Calculated properties

At the r2SCAN on HSE06 geometries level, Cu at an interstitial site (Cu_i) in quartz (SiO2) (space group No. 154) (charge +2, spin 1/2, about C1 symmetry, nucleus: O with 2 Si at 1.63 to 1.67 Å, 2.4 Å from the atom with the most spin) (remark: the sign means little, as η is near 1) shows a quadrupole coupling eQVzz/h of ¹⁷O of -4.52 MHz.
At the r2SCAN+rVV10 level, SiCl2 adsorbed on Ir(111), with a quarter layer of O in fcc hollows (2×2) (coverage 0.98 per nm², intact) (remark: a bond of the surface opens) shows a deformation energy of the surface of 2.32 eV, a deformation energy of the adsorbate of 0.09 eV, an interaction energy of the deformed adsorbate and surface of -6.83 eV, a nonlocal dispersion term of the adsorption energy of -0.45 eV, a zero-point energy change on adsorption of 0.08 eV and a highest harmonic wavenumber of the adsorbate of 901 cm-1.
At the ωB97X-D3(BJ) level, gaseous SiH3(CH2SiMe3)⁺ (doublet, cation of: (trimethylsilylmethyl)silane) shows a zero-point energy of 4.416 eV.
According to HSE06 on r2SCAN geometries, a Zn atom (bonded to 5 O; 3.58 Å from the defect) at an O vacancy holding one H (charge -1; as H on metal; the missing O was bonded to 2 In, 1 Ga and 1 Zn; nearest metals Zn at 1.6 Å, In at 2.0 Å, In at 2.7 Å, Ga at 3.3 Å and Zn at 3.4 Å) in amorphous InGaZnO4 of low density (5.53 g/cm³) (remark: such values missed their lab check; a learned potential made the glass; metals trap two of the electrons, and in HSE06 such forms are almost never as stable as charge +1; includes a lasting rearrangement of the glass) has a quadrupole coupling C_Q of ⁶⁷Zn of 13.8 MHz.
At the RPBE//rev-vdW-DF2 level, the elementary step acac* + CH3OH* -> Hacac* + CH3O* on the Co(0001) surface (Hacac: acetylacetone (enol), acac: acetylacetonate) (remark: not checked against measurements) shows a reaction energy (each species adsorbed separately) of 0.08 eV.
At the r2SCAN+rVV10 level, the reaction toluidine → C7H8N* + H* (by C-H scission; toluidine = p-toluidine) on Cu (111), bare (0.88 nm² periodic slab model) (remark: not checked against measurements) shows a reaction energy (from the separated reactants to the adsorbed products) of -0.82 eV.
According to LAK on r2SCAN geometries, a Ga atom (neighbours O at 1.78, 1.80 and 1.86 Å; nearest metal Zn at 3.01 Å; 1.8 Å from the defect) at an O vacancy (charge +1; the missing O was bonded to 2 Ga and 1 Zn; nearest metals Ga at 1.8 Å, Ga at 1.9 Å, Zn at 2.1 Å, Ga at 3.2 Å and In at 3.5 Å) in amorphous In-Ga-Zn-O (In:Ga:Zn = 10:1:1) (remark: not checked against measurements; a learned potential made the glass; it may ionize in a larger cell; the isotropic part lacks core polarization; this form is never the stable one in HSE06) has an isotropic ⁶⁹Ga hyperfine coupling of 601 MHz, a principal ⁶⁹Ga hyperfine value (smallest in size) of 560 MHz, a principal ⁶⁹Ga hyperfine value (middle in size) of 562 MHz and a principal ⁶⁹Ga hyperfine value (largest in size) of 681 MHz.
At the r²SCAN level, O vacancy with added H near the amorphous SiO2/amorphous InGaZnO4 interface (model 2) (3.4 angstroms inside the InGaZnO4 (amorphous) from interface 2) (remark: one site in one model; the passivant doesn't stay bonded at the defect; its depth differs with its charge; this method missed its lab check) shows a O-H bond length (charge state +3) of 0.971 Å, a harmonic O-H stretch wavenumber (charge state +3) of 3668 cm-1, an anharmonic O-H stretch wavenumber (charge state +3) of 3484 cm-1, a harmonic O-D stretch wavenumber (charge state +3) of 2670 cm-1 and an anharmonic O-D stretch wavenumber (charge state +3) of 2572 cm-1.
According to r²SCAN, an O vacancy holding one H (charge +1) in amorphous In-Ga-O with In:Ga = 1:2 (remark: not checked against measurements; a learned potential made the glass; without the cell's charged background, about 0.2 eV higher per unit of positive charge; with the core hole its sign may differ; some sites include a lasting rearrangement of the glass) has an initial-state O 1s binding-energy shift (averaged over the O within 4 Å of the defect, relative to the same atoms without it, mean over 6 sites) of 0.13 eV, an initial-state O 1s binding-energy shift (averaged over the O within 4 Å of the defect, relative to the same atoms without it, lowest of 6 sites) of 0.06 eV and an initial-state O 1s binding-energy shift (averaged over the O within 4 Å of the defect, relative to the same atoms without it, highest of 6 sites) of 0.20 eV.
According to RPBE, an isolated Rh adatom at an Ti-alloyed A-type step edge on Rh(111) (Ti in alternate edge sites) (remark: the same calculation in r2SCAN+rVV10 missed its lab check on barriers; the added element's arrangement is assumed) has a hopping barrier on the upper terrace of 0.214 eV, a hopping barrier along the step's foot of 0.803 eV, a barrier for descending the step by a hop, from its upper edge of 0.634 eV, a Ehrlich-Schwoebel barrier by a hop (descent saddle less terrace saddle) of -0.121 eV, a barrier for descending the step by exchange, from its upper edge of 0.130 eV and a Ehrlich-Schwoebel barrier by exchange (descent saddle less terrace saddle) of -0.625 eV.
According to rev-vdW-DF2, Mg substituting for one Al atom at a depth of 4.9 Å in Al/Sc-terminated Al3Sc(111) (remark: this method missed its lab check on pure metals) has a substitution energy (Mg taken from solid Mg, Al returned to solid Al) of 0.58 eV.
At the r2SCAN+rVV10 level, the etch step (*N)3SiF + HF(g) → (*N)2SiF2 + *NH (HF breaking the Si-N back bond) on amorphous Si3N4 surface terminated with 4.3 NH2 and 4.3 NH per nm² (at the silicon atom that originally has one 1.61 Å Si-F bond and 1.74, 1.74 and 1.75 Å Si-N bonds, losing the 1.75 Å bond, 1.16 nm² per cell) (remark: one patch of a glass that a learned potential made; one site of one small amorphous model; the surface is metastable, as it has a lower form) shows a highest occupied level of the slab (before the step, relative to vacuum) of -4.72 eV and a lowest unoccupied level of the slab (before the step, relative to vacuum) of -0.86 eV.
At the transition-state theory on rev-vdW-DF2//r2SCAN+rVV10 level, MoCl5 adsorbed on a full inhibitor layer of trimethoxy(phenyl)silane (bound by SiPh(OMe)3 → SiC9H13O3* + ½ H2; 1.3 per nm²), less one molecule per cell, on Mo (110), bare (1.54 nm² periodic slab, gas held at 10 Pa) (remark: not checked against measurements; a better pose may have been missed; the adsorbed precursor is ionized, so this holds only at about one per cell; with estimated vibrations) shows a log10 of the equilibrium fractional coverage by the intact molecule, ignoring reactions (400 °C) of -6.4.
At the detailed balance with unit sticking on RPBE//rev-vdW-DF2 level, HCl adsorbed on Ni-terminated δ-Ni2Si(100) (axes b < a < c) (remark: the same calculation in rev-vdW-DF2 missed its lab check on binding energies; some starts fell apart, so it may be short-lived) shows a log10 of the desorption rate constant in s⁻¹ (200 °C) of 13.4, a log10 of the desorption rate constant in s⁻¹ (300 °C) of 13.5 and a log10 of the desorption rate constant in s⁻¹ (400 °C) of 13.5.
At the r²SCAN level, hcp Ru(11-20) roughened by a half-monolayer strip of its own atoms between two straight steps (neighbouring steps ca. 14.1 Å apart, surface area 120 Å² per cell) (remark: not checked against measurements) shows a fraction of reflected electrons that keep their in-plane wavevector of 0.38 and a fraction of electrons reflected into another band of 0.50.
According to BEEF-vdW on rev-vdW-DF2 geometries, an ordered monolayer of the thiol C10H5F17S (R-SH → RS* + ½ H2, R = 1H,1H,2H,2H-perfluorodecyl) on bare (111)-oriented silver surface (coverage 3.47 molecules nm⁻², 1 per surface cell) (remark: not checked against measurements; without the metal adatoms that real thiolates bind) has a reaction energy per molecule (from the uncoated surface and the gas, negative if favourable) of -1.27 eV.
According to r2SCAN+rVV10, a free-standing (010) film of 6 cation layers cut from antipolar orthorhombic (Pbca) Hf0.5Zr0.5O2 (indexed on a 10.0 × 5.2 × 5.1 Å cell, Hf and Zr in alternate planes, with 5 H2O taken up on each face per 51 Å² cell) (remark: not checked against measurements; some molecules are loosely bound and turn easily; sensitive to the arrangement of H) has a mean cation Bader charge in cation layer 1 (counted from the face with the higher vacuum level) of 2.69 e, a mean cation Bader charge in cation layer 2 (counted from the face with the higher vacuum level) of 2.67 e, a mean cation Bader charge in cation layer 3 (counted from the face with the higher vacuum level) of 2.67 e, a mean cation Bader charge in cation layer 4 (counted from the face with the higher vacuum level) of 2.67 e, a mean cation Bader charge in cation layer 5 (counted from the face with the higher vacuum level) of 2.67 e and a mean cation Bader charge in cation layer 6 (counted from the face with the higher vacuum level) of 2.69 e.
At the r2SCAN+rVV10 level, initially bare m-HfO2(-111) after adsorption of 1.5 HCl/nm² (in-plane supercell area: 1.31 nm2) shows a number of broken back bonds in the cell of 0.0.
According to r2SCAN+rVV10, BCl3 adsorbed on Ge(100)-2×1:H, with a single H on every dimer atom (1.28 nm² periodic slab model) has a change in the cell's dipole moment on adsorption (positive if its positive end points outward) of -0.43 e Å, a zero-point correction to the adsorption energy of 0.01 eV and a harmonic entropy of adsorption (250 °C, 1 bar) of -156 J/(mol K).
At the rev-vdW-DF2 level, gaseous Zn(C7H10N2)(acac)2 (C7H10N2 has SMILES CN(C)c1ccncc1) (from the crystal with space group Fdd2, 2 formula units per primitive cell) shows a dipole moment of 7.63 D, a mean Zn-O bond length of 2.046 Å and a mean Zn-N bond length of 2.060 Å.
According to ωB97M-V/SMD//B3LYP-D4, aqueous-phase Si–H scission by OH⁻ in the Si(SiH3)3-H cluster model of Si (associative pathway, 3 additional explicit waters, etchant concentration 1 mol/L) (remark: this method missed its lab check) has a Gibbs energy of the reactant complex relative to the separated reactants (25 °C) of 35.0 kJ/mol, a Gibbs energy of the first transition state relative to the separated reactants (Si-O forms, 25 °C) of 50.4 kJ/mol, a Gibbs energy of the intermediate relative to the separated reactants (adduct, 25 °C) of 35.2 kJ/mol, a Gibbs energy of the second transition state relative to the separated reactants (Si-H breaks and H transfer, 25 °C) of 76.6 kJ/mol and a Gibbs energy of the product complex relative to the separated reactants (25 °C) of -50.7 kJ/mol.
At the rev-vdW-DF2 level, an adlayer of CH3C on W(110) (1.14 nm² cell) (remark: the surface itself rearranges; a forced packing, past saturation) shows a mean formation energy per adsorbate (14.1 per nm², against CH4(g) and H2(g)) of 2.66 eV.
At the scalar-relativistic CCSD(T) level, the oxygen–phosphorus neutral-atom pair in isolation (lowest electronic state found, relative to the separated-atom limit) (remark: not checked against measurements) shows an interaction energy (0.35 Å apart) of 827.4 eV, an interaction energy (0.4 Å apart) of 585.6 eV, an interaction energy (0.45 Å apart) of 427.8 eV, an interaction energy (0.5 Å apart) of 322.1 eV, an interaction energy (0.6 Å apart) of 197.2 eV and an interaction energy (0.7 Å apart) of 123.2 eV.
At the harmonic transition-state theory on optB88-vdW//rev-vdW-DF2 level, the bond scission of adsorbed CH3OH that gives CH3* and OH* on the Al-terminated (100) surface of RuAl (remark: the same calculation in rev-vdW-DF2 missed its lab check on barriers; a structure isn't fully relaxed) shows a log10 of the forward rate constant in s⁻¹ (200 °C) of 7.2, a log10 of the forward rate constant in s⁻¹ (300 °C) of 8.5, a log10 of the forward rate constant in s⁻¹ (400 °C) of 9.4, a log10 of the backward rate constant in s⁻¹ (300 °C, per site at unit coverages) of -8.5 and a log10 of the reaction probability per collision from the gas (300 °C) of -1.2.